Simulation summary

Task: estimate the PBE+D3(BJ) result for a neutral P antisite on the Cl site (site 3 of 3) in Ca<sub>6</sub>PBiCl<sub>6</sub> in P4/mmm (28-site supercell) (remark: doubtful: the moment doesn't fit the electron count, so bands are partly filled on this k-mesh).
Answer: net spin moment of the cell 1.511 μB and largest spin moment on one atom 1.305 μB

Task: estimate the GGA-PBE result for a neutral Li vacancy in ordered Na<sub>0.5</sub>Li<sub>0.5</sub>NbO<sub>3</sub> in R3 (40-site supercell).
Answer: net spin moment of the cell 0.998 μB and largest spin moment on one atom 0.098 μB

Q: What does DFT-LDA give for a substitutional N impurity at the O site in ordered Mg<sub>0.25</sub>Zn<sub>0.75</sub>O in I222 (-1.5% (100) epitaxial strain, dopant fraction 1/16)?
A: The net spin moment of the cell is 1 μB and the largest spin moment on one atom is 0.494 μB.

Q: What does r2SCAN+D4 give for a neutral H vacancy (site 2 of 2) in CuH2AsO4 in Pna21 (32-atom cell)?
A: The net spin moment of the cell is 1 μB and the largest spin moment on one atom is 0.254 μB.